DFT results

| crystal | space group | functional | volume [Å³ per atom] |
|---|---|---|---|
| tetragonal B16As8P7N | I-4 | r2SCANh | 12.1 |